Computed values

According to PET-MAD-S 1.6 (machine-learned potential), AsGa$_{2}$InPSb in Pmm2, orthorhombic (m/n superlattice, m = 1, n = 1) has a Debye temperature (elastic) of 281.2 K.
At the PBEsol level, NbTlZn$_{2}$ in P4/mmm, tetragonal shows an optical reflectance for 589 nm light of 50.64 %, a 589 nm refractive index of 3.903, an extinction coefficient at 589 nm of 2.755, a 193 nm refractive index of 1.023 and an extinction coefficient at 193 nm of 3.128.
At the HSE06 level, AlKSb in C2/m, monoclinic shows a hole conductivity effective mass (directional harmonic mean) of 0.449 m₀.
According to PBEsol+D3, AlGaSnBi₂ in P4/nmm (1 + 1 superlattice) has a V/N of 25 A^3/atom.
According to BEEF-vdW, AlCo$_{2}$GaGe$_{2}$ in P2$_{1}$/c, monoclinic (m/n superlattice, m = 2, n = 2) has a density of states within about 0.4 eV of the Fermi energy of 0.608 states/eV per atom.
According to HSE06, Co$_{2}$GeLaSiZr in P2/m, monoclinic (m/n superlattice, m = 1, n = 1) (remark: doubtful: it includes the strain energy of another functional's geometry) has an enthalpy of formation of -0.5 eV atom⁻¹.
According to HSE06, AsGeMgSb in I2$_{1}$2$_{1}$2$_{1}$, orthorhombic (m/n superlattice, m = 1, n = 1) has an enthalpy of formation of -0.2 eV atom⁻¹.
According to SevenNet-l3i5 (machine-learned potential), Al$_{2}$FeRu in P4/mmm, tetragonal has a polycrystalline shear modulus in the Voigt-Reuss-Hill approximation of 75.96 GPa, a Hill-averaged Young's modulus of 198.0 GPa, a Γ-point frequency of the computational cell's topmost phonon branch of 344.8 cm⁻¹, a Voigt-Reuss-Hill Poisson ratio ν$_{VRH}$ of 0.303, an aggregate compressional wave velocity V$_{P}$ of 6.330 km s⁻¹ and a transverse acoustic velocity v$_{T}$ in polycrystalline form of 3.363 km s⁻¹.
According to LDA, CrCu$_{2}$SbTe$_{4}$ in R$\bar{3}$m, rhombohedral (m/n superlattice, m = 1, n = 1) (remark: doubtful: it includes the strain energy of another functional's geometry) has an enthalpy of formation of 0.4 eV atom⁻¹.
According to WC, diplatinum silicide in I4/mmm, tetragonal has a density of states within about 0.4 eV of the Fermi energy of 0.266 states/eV per atom.
At the EAM (force field) level, Co$_{4}$NiPt in P2$_{1}$/m, monoclinic (m/n superlattice, m = 4, n = 4) shows a bulk modulus K of 185 GPa.
According to r2SCAN, AuCdTi$_{4}$ in Pmmn, orthorhombic (m/n superlattice, m = 2, n = 2) has a V/N of 18 A^3/atom.
At the HSE12 level, ScAgCuGa in F-43m shows a V/N of 16 A^3/atom.
According to r2SCAN+rVV10, platinum digermanide in Pnnm, orthorhombic has a density of states within about 0.4 eV of the Fermi energy of 0.352 states/eV per atom.
According to r2SCAN+rVV10, Pb$_{2}$SSe$_{2}$Sn$_{2}$Te in Cm, monoclinic (m/n superlattice, m = 1, n = 1) has an enthalpy of formation of -0.5 eV atom⁻¹.
According to r2SCAN, AlAuSn in P4$_{2}$/mmc, tetragonal (m/n superlattice, m = 1, n = 1) has a bulk modulus K of 86 GPa.
According to PBEsol, Al$_{4}$LaSc in F$\bar{4}$3m, cubic (m/n superlattice, m = 1, n = 1) has a V/N of 20 A^3/atom.
At the r2SCAN level, Pb2CdSnSe2S2 in P2/m (2 + 2 superlattice) shows a V/N of 26 A^3/atom.
According to HSE12s, Eu4As2O in I4/mmm (remark: doubtful) has a computed band gap of 0.7 eV.
According to r2SCAN, In$_{2}$SSe$_{2}$Te in Cm, monoclinic (m/n superlattice, m = 1, n = 1) has a V/N of 28 A^3/atom.
According to r2SCAN, BaSb$_{4}$Sr in Pm, monoclinic (m/n superlattice, m = 1, n = 1) has a density of states within about 0.4 eV of the Fermi energy of 0.173 states/eV per atom.
According to r2SCAN, Fe$_{3}$Pt$_{3}$Ti$_{2}$ in Pmmm, orthorhombic (remark: doubtful) has a density of states within about 0.4 eV of the Fermi energy of 0.511 states/eV per atom, a spin polarisation in the vicinity of the Fermi level of -78.94 % and a largest local spin magnetic moment μ$_{spin}$ of 2.771 Bohr magnetons.
According to r2SCAN, HfWSi in Pnma has an optical reflectance for 589 nm light of 50.50 %, a 589 nm refractive index of 3.644 and a 193 nm refractive index of 2.066.
According to PET-OMat-S (machine-learned potential), A15 SiW$_{3}$ has a V/N of 15 A^3/atom.
According to LDA, AgAuIn$_{6}$La$_{2}$ in P4mm, tetragonal (m/n superlattice, m = 1, n = 1) (remark: doubtful: differences from other cells or methods may come from unequal k-meshes, smearings or other settings) has a density of states within about 0.4 eV of the Fermi energy of 0.373 states/eV per atom.
At the PBEsol level, AlNiPd in P4/nbm, tetragonal (m/n superlattice, m = 2, n = 2) shows an enthalpy of formation of -0.4 eV atom⁻¹.
According to LDA, CuGaTi$_{4}$Zn$_{6}$ in P2/m, monoclinic (m/n superlattice, m = 1, n = 1) (remark: doubtful: it includes the strain energy of another functional's geometry) has an enthalpy of formation of -0.2 eV atom⁻¹.
At the r2SCAN level, Rh$_{2}$SiTi in I4/mmm, tetragonal shows a computed band gap of 0.0 eV.
According to r2SCAN+D3(BJ), a sheet of LuOBr (two layers, parallel, Br over Lu) has an E$_{vac}$ − E$_{VBM}$ of 7.4 eV.
At the PBEsol level, CoIrNb$_{2}$Si$_{2}$ in P$\bar{4}$m2, tetragonal (m/n superlattice, m = 2, n = 2) shows a V/N of 16 A^3/atom.
According to MACE-MPA-0 (machine-learned potential), NiS$_{3}$Sr in P6$_{3}$/mmc, hexagonal has a Γ-point frequency of the computational cell's topmost phonon branch of 327.4 cm⁻¹.
At the PBEsol level, AgAlCuFeS$_{4}$ in I$\bar{4}$, tetragonal (m/n superlattice, m = 1, n = 1) (remark: not the ground state) shows an enthalpy of formation of -0.5 eV atom⁻¹.